DFT results

LiCaPuCl6 in P-31c / HSE06 hybrid DFT / calculated band gap 3.6 eV
Y2Rh4Ge3Sb in P-4m2, tetragonal / r2SCAN meta-GGA / calculated band gap 0.0 eV
W3Te2Se2S2 in P3m1, trigonal / r²SCAN+rVV10 / calculated band gap 0.1 eV
K2Li2ThSe4 in C2/m / HSE06 hybrid DFT / calculated band gap 2.9 eV
Cr2SiO4 in Fddd / HSE06 hybrid DFT / calculated band gap 3.9 eV
FeTiIrO6 in P-31c, trigonal / HSE06 hybrid DFT / calculated band gap 0.0 eV
C24H28B2CaN16O2 in P-1, triclinic / r²SCAN+rVV10 / calculated band gap 4.6 eV
SbCl2F5 in P-1, triclinic / HSE06 hybrid DFT / calculated band gap 3.0 eV